InGaAl2P4 (space group Pmm2) by r2SCAN => lowest zone-center optical phonon frequency (negative if imaginary) 78.32 cm-1, average lattice thermal conductivity at 300 K 32.07 W/(m K), isotropic average of the lattice thermal conductivity tensor at 300 K in the absence of isotopic disorder 32.38 W/(m K)
rhombohedral MgVI₄ (space group #166), uniaxial strain ∥ [112̄0]: +1.2% by rVV10 => lowest zone-center optical phonon frequency (negative if imaginary) 18.88 cm-1
hexagonal Zr₄AsC₂S (space group #187) by MACE-MPA-0 (machine-learned potential) => lowest zone-center optical phonon frequency (negative if imaginary) 85.41 cm-1
Ni6GeSi2 (space group P-62m) by PBEsol => lowest zone-center optical phonon frequency (negative if imaginary) 143.9 cm-1, phonon-limited in-plane resistivity ρ_ab at 300 K 15.99 μΩ cm, c-axis electron-phonon resistivity at 300 K 10.64 μΩ cm, e-ph coupling constant 0.206, electronic MFP λ_e (T = 300 K) 11.95 nm
I2Br (space group C2), +3% uniaxial strain along [010] by vdW-DF-C09 => lowest zone-center optical phonon frequency (negative if imaginary) 34.60 cm-1
monoclinic RbNaGe₂H₆ (space group #6) by r2SCAN => lowest zone-center optical phonon frequency (negative if imaginary) 57.66 cm-1, mean high-frequency relative permittivity 3.356, static refractive index n(0) averaged over directions 1.832
rock-salt yttrium nitride (space group #225), +1.5% (001) biaxial strain, out-of-plane dimension fixed by PBEsol => lowest zone-center optical phonon frequency (negative if imaginary) 136.1 cm-1
RbMgBi (space group P4/nmm) by PET-OMat-S (machine-learned potential) => lowest zone-center optical phonon frequency (negative if imaginary) 48.89 cm-1, average lattice thermal conductivity at 300 K 1.775 W/(m K), κ_lat ⊥ c at 300 K 2.331 W/(m K), phonon thermal conductivity along the c-axis at 300 K 0.661 W/(m K), isotropic average of the lattice thermal conductivity tensor at 300 K in the absence of isotopic disorder 1.805 W/(m K)
zinc-blende cadmium telluride, uniaxial strain ∥ [110]: +1.5% by PBEsol => lowest zone-center optical phonon frequency (negative if imaginary) 139.0 cm-1
rhombohedral Ti₂Ge₃C₅ (space group #160) by PET-OMAD-S (machine-learned potential) => lowest zone-center optical phonon frequency (negative if imaginary) 78.31 cm-1, average lattice thermal conductivity at 300 K 81.53 W/(m K), κ_lat ⊥ c at 300 K 104.6 W/(m K), phonon thermal conductivity along the c-axis at 300 K 35.43 W/(m K), isotropic average of the lattice thermal conductivity tensor at 300 K in the absence of isotopic disorder 132.7 W/(m K)
orthorhombic SrAuZn₂Ga (space group #44) by PET-MAD-S 1.6 (machine-learned potential) => lowest zone-center optical phonon frequency (negative if imaginary) 56.22 cm-1
rhombohedral HfSnS₂ (space group #166) by PET-OMat-S (machine-learned potential) => lowest zone-center optical phonon frequency (negative if imaginary) 58.52 cm-1
cubic Sr₂TlTaO₆ (space group #225) by AM05 => lowest zone-center optical phonon frequency (negative if imaginary) -193.2 cm-1, mean high-frequency relative permittivity 4.920, static refractive index n(0) averaged over directions 2.218, birefringence (n_e − n_o) 0.000
hexagonal Ti₆ZnSn₂ (space group #189) by PBEsol => lowest zone-center optical phonon frequency (negative if imaginary) 103.5 cm-1, phonon-limited in-plane resistivity ρ_ab at 300 K 203.1 μΩ cm, c-axis electron-phonon resistivity at 300 K 31.32 μΩ cm, e-ph coupling constant 0.387, electronic MFP λ_e (T = 300 K) 2.389 nm
tetragonal Mg₂SiGeAs₄ (space group #82) by r2SCAN => lowest zone-center optical phonon frequency (negative if imaginary) 81.30 cm-1
trigonal ZnGa₂GeO₆ (space group #164) by r2SCAN+D3(BJ) => lowest zone-center optical phonon frequency (negative if imaginary) 43.41 cm-1, average lattice thermal conductivity at 300 K 13.91 W/(m K), κ_lat ⊥ c at 300 K 19.94 W/(m K), isotropic average of the lattice thermal conductivity tensor at 300 K in the absence of isotopic disorder 14.21 W/(m K)
cubic AgGeSb (space group #198) by PET-OMAD-S (machine-learned potential) => lowest zone-center optical phonon frequency (negative if imaginary) 35.85 cm-1
tetragonal ScAl₄P₅ (space group #82) by GFN1-xTB (tight binding) => lowest zone-center optical phonon frequency (negative if imaginary) 106.0 cm-1
tetragonal CuGaI₄ (space group #82), under 1 GPa by HSE06 => lowest zone-center optical phonon frequency (negative if imaginary) 40.64 cm-1
trigonal CaScLi₂Ga₂ (space group #164) by HSE06 => lowest zone-center optical phonon frequency (negative if imaginary) 87.91 cm-1
CaZnGa2Al (space group I-4m2), +3% biaxial strain in the (001) plane, other dimensions held by HSE06 => lowest zone-center optical phonon frequency (negative if imaginary) 76.65 cm-1
tetragonal CaAuAlSi₂ (space group #119) by PBEsol => lowest zone-center optical phonon frequency (negative if imaginary) -103.0 cm-1
rhombohedral ordered Ge₀.₃₇₅Si₀.₆₂₅ (space group #160) by HSE12s => lowest zone-center optical phonon frequency (negative if imaginary) 66.24 cm-1
hexagonal LuHAt₂ (space group #194) by PET-MAD-S 1.6+D3(BJ) (machine-learned potential) => lowest zone-center optical phonon frequency (negative if imaginary) 14.19 cm-1